DFT results

amorphous In-Ga-Zn oxide (In:Ga:Zn = 3:1:2), O atom (bonded to 3 In and 1 Ga at 2.10 to 2.36 Å), defect-free, quenched sample 4 | r2SCAN with semicore states (remark: such values missed their lab check; a learned potential made the glass) | ¹⁷O quadrupole coupling C_Q (eQV_zz/h): -3.30 MHz
InGaZnO4 (amorphous), O atom (bonded to 2 Ga and 1 Zn at 1.82 to 1.94 Å), pristine structure from quench run 7 | LAK on r2SCAN geometries (remark: such values missed their lab check; a learned potential made the glass) | ¹⁷O quadrupole coupling C_Q (eQV_zz/h): 3.49 MHz
amorphous In-Ga-Zn-O (In:Ga:Zn = 1:1:2), O atom (bonded to 1 In, 1 Ga and 2 Zn; 2.56 Å from the defect) at an O vacancy holding one H (charge -1; as H on metal; the missing O was bonded to 2 In and 2 Zn; nearest metals In at 1.7 Å, Zn at 1.9 Å, Zn at 2.0 Å, Zn at 2.6 Å and Zn at 3.3 Å) | r2SCAN meta-GGA (remark: such values missed their lab check; a learned potential made the glass; it may ionize in a larger cell; metals trap two of the electrons, and in HSE06 such forms are almost never as stable as charge +1; includes a lasting rearrangement of the glass) | ¹⁷O quadrupole coupling C_Q (eQV_zz/h): 2.18 MHz | quadrupolar asymmetry parameter ηQ: 0.27
amorphous In-Ga-Zn oxide (In:Ga:Zn = 2:1:2), O atom (bonded to 1 In and 2 Ga at 1.85 to 2.28 Å), defect-free, quenched sample 3 | r2SCAN with semicore states (remark: such values missed their lab check; a learned potential made the glass; the sign means little, as η is near 1) | ¹⁷O quadrupole coupling C_Q (eQV_zz/h): -3.71 MHz
amorphous In-Ga-Zn-O (In:Ga:Zn = 2:3:1), O atom (bonded to 1 In, 1 Ga and 1 Zn; 2.60 Å from the defect) at interstitial H (charge +1; as a hydroxyl; nearest metals Ga at 2.4 Å, Ga at 2.5 Å, Ga at 2.8 Å, Ga at 2.8 Å and In at 3.2 Å) | HSE06 on r2SCAN geometries (remark: such values missed their lab check; a learned potential made the glass) | ¹⁷O quadrupole coupling C_Q (eQV_zz/h): 4.39 MHz
amorphous indium-zinc oxide (1:5 In:Zn), O atom (bonded to 1 In and 3 Zn; 3.92 Å from the defect) at interstitial H (charge -1; as H on metal; nearest metals Zn at 1.6 Å, Zn at 1.9 Å, Zn at 2.4 Å, Zn at 2.4 Å and Zn at 2.9 Å) | r2SCAN meta-GGA (remark: such values missed their lab check; a learned potential made the glass; usually not the lowest form at this charge; the sign means little, as η is near 1) | ¹⁷O quadrupole coupling C_Q (eQV_zz/h): 1.35 MHz | quadrupolar asymmetry parameter ηQ: 0.97
amorphous In-Ga-Zn oxide (In:Ga:Zn = 2:1:3), O atom (bonded to 1 In and 2 Zn; 3.02 Å from the defect) at interstitial H (charge -1; as H on metal; nearest metals Zn at 1.7 Å, In at 2.0 Å, Zn at 3.0 Å, In at 3.0 Å and Zn at 3.5 Å) | HSE06 on r2SCAN geometries (remark: such values missed their lab check; a learned potential made the glass; usually not the lowest form at this charge) | ¹⁷O quadrupole coupling C_Q (eQV_zz/h): 3.70 MHz
amorphous In-Ga-Zn-O (In:Ga:Zn = 5:1:6), O atom (bonded to 3 In and 1 Zn at 1.92 to 2.33 Å), pristine structure from quench run 4 | HSE06 on r2SCAN geometries (remark: such values missed their lab check; a learned potential made the glass) | ¹⁷O quadrupole coupling C_Q (eQV_zz/h): -2.46 MHz
amorphous In-Ga-Zn oxide (In:Ga:Zn = 3:2:1), O atom (bonded to 2 In and 1 Ga; 2.69 Å from the defect) at an O vacancy (charge +2; the missing O was bonded to 2 In, 1 Ga and 1 Zn; nearest metals Zn at 2.5 Å, In at 2.8 Å, Ga at 2.8 Å, In at 3.3 Å and In at 3.5 Å) | r2SCAN meta-GGA (remark: such values missed their lab check; a learned potential made the glass; includes a lasting rearrangement of the glass; the sign means little, as η is near 1) | ¹⁷O quadrupole coupling C_Q (eQV_zz/h): -2.64 MHz | quadrupolar asymmetry parameter ηQ: 0.98
amorphous In-Ga-Zn-O (In:Ga:Zn = 1:4:1), O atom (bonded to 2 In and 1 Ga; 2.84 Å from the defect) at an O vacancy (charge +2; the missing O was bonded to 3 Ga; nearest metals Ga at 1.8 Å, Ga at 2.1 Å, Ga at 2.3 Å, In at 2.8 Å and Ga at 3.3 Å) | LAK on r2SCAN geometries (remark: such values missed their lab check; a learned potential made the glass; includes a lasting rearrangement of the glass) | ¹⁷O quadrupole coupling C_Q (eQV_zz/h): 5.38 MHz
amorphous In-Ga-Zn oxide (In:Ga:Zn = 1:3:2), O atom (bonded to 2 Ga and 1 Zn; 2.95 Å from the defect) at an O vacancy holding two H (charge 0; as two H on metals; the missing O was bonded to 2 Ga and 1 Zn; nearest metals Ga at 1.9 Å, Ga at 2.0 Å, Zn at 2.2 Å, Ga at 3.1 Å and Ga at 3.2 Å) | r2SCAN meta-GGA (remark: such values missed their lab check; a learned potential made the glass) | ¹⁷O quadrupole coupling C_Q (eQV_zz/h): 4.87 MHz | quadrupolar asymmetry parameter ηQ: 0.84
In2O3 (amorphous), O atom (bonded to 4 In at 2.07 to 2.21 Å), pristine structure from quench run 3 | LAK on r2SCAN geometries (remark: such values missed their lab check; a learned potential made the glass; the sign means little, as η is near 1) | ¹⁷O quadrupole coupling C_Q (eQV_zz/h): -2.57 MHz